[PBEsol (partly with r2SCAN force constants) + T-matrix and Boltzmann transport] wurtzite indium nitride (P6₃mc), C dopant on an In site (CIn), charge +1, C relaxed off the site, no free-carrier scattering, 1e20 defects/cm³, averaged over directions (remark: the same calculation in r2SCAN missed its lab check on dopants that give free carriers; from a small supercell, whose images affect the defect strongly; the host's gap nearly or wholly closes in this functional): LTC at 300 K with the defect modelled solely by its mass difference ΔM = 66.1 W m⁻¹ K⁻¹
[r2SCAN+rVV10] shorted MIM capacitor with a wurtzite AlN(0001) dielectric and Pt(111) electrodes, 8 cation planes thick, fcc Pt strained to fit the film, abrupt single-domain model, with 1 N added for each outermost cation at its top interface (remark: not checked against measurements; an electrode reconstructed; such voltages were far off in lab checks, mostly with the wrong sign): top-minus-bottom electron barrier asymmetry at D = 0, expressed as a voltage = -0.32 V